Simulation summary

When Mg2Rh (I4/mmm) is calculated with r2SCAN, the magnetic moment is 0.00 μB per atom.

When the (010) surface of InSb-IV (Cmcm) is calculated with r²SCAN+rVV10, the specific surface energy is 0.44 J m-2.

We ran r2SCAN on the (20-1) surface plane of Nb3NiSi3 (niobium nickel silicide) (No. 12) (nonmagnetic calculation) and found that its WF is 4.52 eV.

When Ag2Al2Se3S (No. 5) is calculated with r2SCAN, the crystallographic density D_x is 4.73 g/cm3, the signed distance to the hull of all other phases (positive above) is 2 meV/atom and the cohesive energy E_c is 3.72 eV per atom.

We ran RPA on RPBE's orbitals, for r²SCAN+rVV10's lowest face on Sc2BiSe (R-3m) and found that its surface formation energy calculated within the random-phase approximation (RPA) is 0.58 J m-2.

We ran r2SCAN on the (130) surface plane of Th2Al3Si4 (thorium aluminum silicide) (No. 64) and found that its specific surface energy is 1.04 J m-2.

We ran r²SCAN+rVV10 on the (10-14) surface of B6P (R-3m) and found that its specific surface energy is 3.55 J m-2.

When In4AsP3 (Amm2) is calculated with HSE06, the enthalpy of formation is -0.33 eV per atom.

When Ca2LaFe2GaO8 (No. 26) is calculated with HSE06, the enthalpy of formation is -2.54 eV per atom.

We ran r²SCAN+rVV10 on the (0001) surface of KZnP (P63/mmc) (remark: may be polar) and found that its specific surface energy is 1.02 J m-2.

When Ga2Si2O7 (No. 12) is calculated with r2SCAN, the volume is 10.4 Å³/atom.

We ran r²SCAN+rVV10 on the (100) surface plane of Cu2GeTe2S (No. 36) and found that its ionization potential (IP) is 4.68 eV.

We ran r²SCAN+rVV10 on K2Cu5Te5 (potassium copper telluride) (No. 63) and found that its crystallographic density D_x is 5.70 g/cm3, its signed distance to the hull of all other phases (positive above) is -2 meV/atom, its cohesive energy E_c is 3.34 eV per atom and its density of states at the Fermi level is 0.19 per eV per atom.

When Mg7NiO8 (P4/mmm) is calculated with r2SCAN, the highest magnetic moment on any atom is 1.58 μB, the μ_0M is 0.00 T and the lowest energy among non-FM spin configurations, referenced to FM is -143 meV per magnetic atom.

When Ir16ZnSi15 (iridium zinc silicide) (No. 8) is calculated with r2SCAN, the volume is 14.0 Å³/atom.

When K2Cd(N3)4 (C2/m) is calculated with r²SCAN+U, scaled to measurement, the r²SCAN+U emission energy E_em of Mn²⁺ is 1.65 eV.